Calculated properties

Q: What does r2SCAN give for InW2N5 (P-3)?
A: The crystal density is 7.21 g/cc, the signed distance to the hull of all other phases (positive above) is 68 meV/atom, the cohesive energy is 5.59 eV per atom and the Fermi-level density of states is 0.04 per eV per atom.

Task: estimate the r²SCAN+rVV10 result for trigonal In1 Sb1 Si2 (No. 164).
Answer: crystal density 4.80 g/cc, signed distance to the hull of all other phases (positive above) 250 meV/atom, cohesive energy 3.62 eV per atom and Fermi-level density of states 0.26 per eV per atom

Q: What does r²SCAN+U give for Sr2MoO4 (Cmce) (no spin)?
A: The crystal density is 5.63 g/cc and the Fermi-level density of states is 0.447 per eV per atom.

Task: estimate the r2SCAN result for orthorhombic niobium germanide (NbGe₃) (No. 64) (spin polarization neglected).
Answer: crystal density 6.94 g/cc, cohesive energy 4.45 eV per atom and Fermi-level density of states 0.539 per eV per atom

Q: What does r2SCAN give for Ca3MoO5 (Pnma)?
A: The crystal density is 4.03 g/cc, the signed distance to the hull of all other phases (positive above) is 101 meV/atom, the cohesive energy is 5.70 eV per atom and the Fermi-level density of states is 0.04 per eV per atom.

Task: estimate the r²SCAN+U+rVV10 result for TiSnO2 (P21) (no spin).
Answer: crystal density 5.33 g/cc and Fermi-level density of states 0.121 per eV per atom

Q: What does r²SCAN+rVV10 give for orthorhombic barium selenide (No. 71)?
A: The crystal density is 5.54 g/cc, the signed distance to the hull of all other phases (positive above) is 142 meV/atom and the cohesive energy is 4.72 eV per atom.
In the lab, BaSe (Fm-3m) shows a cohesive energy of 186 kcal/mol, or 4.03 eV per atom (six-coordinate structure). In the lab, BaSe (cubic, Fm-3m) shows a density of 5.02 g/cm³ (298 K).

Task: estimate the r²SCAN+rVV10 result for hexagonal yttrium silver tantalum telluride (YAgTa₂Te₆) (No. 193).
Answer: crystal density 7.72 g/cc, signed distance to the hull of all other phases (positive above) 285 meV/atom, cohesive energy 4.33 eV per atom and Fermi-level density of states 0.47 per eV per atom

Q: What does r2SCAN give for SrScO2 (P21/m)?
A: The crystal density is 4.08 g/cc, the signed distance to the hull of all other phases (positive above) is 90 meV/atom, the cohesive energy is 5.98 eV per atom and the Fermi-level density of states is 0.11 per eV per atom.

Q: What does r2SCAN give for orthorhombic tungsten iron silicide (WFeSi₂) (No. 55)?
A: The crystal density is 9.97 g/cc, the signed distance to the hull of all other phases (positive above) is 108 meV/atom, the cohesive energy is 5.67 eV per atom and the Fermi-level density of states is 0.33 per eV per atom.

Task: estimate the r2SCAN result for trigonal indium nitride (In₂N) (No. 156).
Answer: crystal density 6.90 g/cc, cohesive energy 3.21 eV per atom and Fermi-level density of states 0.23 per eV per atom

Task: estimate the r²SCAN+rVV10 result for monoclinic Al2 Ge2 K3 Mn5 O18 (No. 12).
Answer: crystal density 4.25 g/cc, signed distance to the hull of all other phases (positive above) 31 meV/atom and cohesive energy 5.19 eV per atom

Q: What does r²SCAN+rVV10 give for trigonal iron tin arsenide (FeSnAs) (No. 164)?
A: The crystal density is 7.11 g/cc, the signed distance to the hull of all other phases (positive above) is 41 meV/atom, the cohesive energy is 3.87 eV per atom and the Fermi-level density of states is 0.43 per eV per atom.

Q: What does r2SCAN give for tetragonal niobium dioxyfluoride (No. 99)?
A: The crystal density is 3.24 g/cc, the signed distance to the hull of all other phases (positive above) is 67 meV/atom and the cohesive energy is 6.28 eV per atom.
Measurements on NbO2F (Pm-3m) find a density of 4 g/cm³.

Task: estimate the r2SCAN result for monoclinic praseodymium zinc manganese nitride (PrZn₃MnN₄) (No. 11).
Answer: crystal density 6.67 g/cc, signed distance to the hull of all other phases (positive above) 31 meV/atom and Fermi-level density of states 0.09 per eV per atom

Q: What does r2SCAN give for monoclinic As2 Ge1 Sr5 (No. 14)?
A: The crystal density is 4.07 g/cc, the signed distance to the hull of all other phases (positive above) is 17 meV/atom and the cohesive energy is 3.39 eV per atom.

Task: estimate the r²SCAN+rVV10 result for tetragonal manganese platinum arsenide (Mn₅PtAs₂) (No. 99).
Answer: crystal density 8.77 g/cc, signed distance to the hull of all other phases (positive above) 235 meV/atom, cohesive energy 3.93 eV per atom and Fermi-level density of states 0.37 per eV per atom

Task: estimate the r2SCAN result for monoclinic silver tin arsenide (Ag₃Sn₆As) (No. 11) (spin polarization neglected).
Answer: crystal density 6.49 g/cc, cohesive energy 3.06 eV per atom and Fermi-level density of states 0.164 per eV per atom

Task: estimate the r2SCAN result for rhombohedral titanium ruthenium antimonide (Ti₅Ru₇Sb₃) (No. 160).
Answer: crystal density 9.19 g/cc, cohesive energy 5.59 eV per atom and Fermi-level density of states 0.605 per eV per atom

Q: What does r²SCAN+rVV10 give for Pb3Se4 (I212121)?
A: The crystal density is 7.86 g/cc, the signed distance to the hull of all other phases (positive above) is 167 meV/atom, the cohesive energy is 3.28 eV per atom and the Fermi-level density of states is 0.10 per eV per atom.

Task: estimate the r²SCAN+rVV10 result for triclinic Ag1 F2 Mo1 O4 P1 (No. 2).
Answer: crystal density 4.43 g/cc, signed distance to the hull of all other phases (positive above) 97 meV/atom and cohesive energy 4.94 eV per atom

Q: What does r2SCAN give for tetragonal lithium copper aluminum sulfide (LiCuAl₂S₄) (No. 82)?
A: The crystal density is 2.77 g/cc and the cohesive energy is 4.28 eV per atom.

Task: estimate the r2SCAN result for B2 ScPt (Pm-3m).
Answer: crystal density 11.25 g/cc, cohesive energy 6.15 eV per atom and Fermi-level density of states 0.542 per eV per atom

Q: What does HSE06 give for Na10CaIn8TiS20 (P2)?
A: The crystal density is 3.75 g/cc and the signed distance to the hull of all other phases (positive above) is 27 meV/atom.